| Compound | Symmetry | Case | Method | Remark | Result |
|---|---|---|---|---|---|
| α-aluminium oxide | R3̄c, no. 167 | Si replacing Al complexed with Zn replacing Al (Si_{Al}–Zn_{Al}), in its lowest form at each charge | HSE06 | the pair may not be bound; not checked against measurements | lowest principal value of the defect elastic dipole, q = -2, Fermi energy at the valence-band maximum (expansion positive) 9.1 eV; intermediate principal value of the force dipole tensor (elastic dipole, positive for dilation of the crystal) in the -2 charge state, EF at the valence band top 31.0 eV; elastic dipole tensor, max. principal value (q = -2, EF at VBM, > 0 for expansion) 34.5 eV |
| monoclinic hafnium dioxide | P2₁/c, no. 14 | Nb replacing Hf complexed with an O vacancy (Nb_{Hf}–V_{O}), in its lowest form at each charge | r2SCAN | the supercell may bias an open shell's anisotropy; not checked against measurements | lowest principal value of the defect elastic dipole, q = -1, Fermi energy at the valence-band maximum (expansion positive) -1.7 eV; intermediate principal value of the force dipole tensor (elastic dipole, positive for dilation of the crystal) in the -1 charge state, EF at the valence band top -1.0 eV; elastic dipole tensor, max. principal value (q = -1, EF at VBM, > 0 for expansion) 4.0 eV |